First-principles data

DFT-PBEsol gives a neutral Ag-site vacancy (V_{Ag}) (site 1 of 2) in orthorhombic PdAg3 in Pmmn (in the palladium-rich limit, using a cell of 32 atoms) an E_f of 1.25 eV.

PBEsol+DMFT gives the (110) tetragonal Ni2AgAl3 surface in P4/mmm (t_film = 4.1 Å) a theoretical band gap of 0.00 eV.